Computed values

Crystal; System; Theory; Remark; Result
4H-SiC; titanium–fluorine defect pair (Ti_Si–Fᵢ), 4H polytype, charge -1, on the Si site with 4 C at 1.89 to 1.90 Å, atom: Ti with 1 F at 1.92 Å and 4 C at 2.02 to 2.06 Å, part of the defect; r2SCAN ΔSCF; such values missed their lab check, which had only other elements; "core-level Ti 2p binding-energy shift (relative to Ti on Si's site at charge 0) -0.40 eV; initial-state part of the Ti 2p shift (relative to Ti on Si's site at charge 0) -0.38 eV; final-state (screening) part of the Ti 2p shift (relative to Ti on Si's site at charge 0) -0.02 eV"
amorphous Al₂O₃ film with TiN(001) top and bottom electrodes; "Ti atom (bonded to 6 N at 2.01 to 2.26 Å; bonded to the added N; in the electrode's outer plane) at N on O's site (2.1 Å into the amorphous Al2O3 from the electrode's outer plane) in a stack"; LAK ΔSCF on r2SCAN geometries; "atoms' shifts narrowly missed their lab check; one small model of the interface; the stack has a lower, rebuilt form"; core-level Ti 2p binding-energy shift (relative to the same atom without the defect) 0.26 eV
hafnon (HfSiO₄); titanium–hydrogen defect pair (Ti_Hf–Hᵢ), charge +1, atom: Ti with 8 O at 1.91 to 2.33 Å, part of the defect; HSE06 ΔSCF on r2SCAN geometries; such values missed their lab check, which had only other elements; core-level Ti 2p binding-energy shift (relative to Ti on Hf's site at charge 0) 0.36 eV
TiN(001)/monoclinic ZrO₂(010)/TiN(001) capacitor with excess oxygen (5.5 atoms/nm²); "Ti atom (bonded to 5 N at 2.04 to 2.33 Å, 1 O at 2.12 Å and 1 Cl at 2.48 Å; bonded to the added Cl; in the electrode's outer plane) at interstitial Cl (2.3 Å into the monoclinic ZrO2(010) from the electrode's outer plane) in a stack"; LAK ΔSCF on r2SCAN geometries; "atoms' shifts narrowly missed their lab check; one small model of the interface"; core-level Ti 2p binding-energy shift (relative to the same atom without the defect) -0.02 eV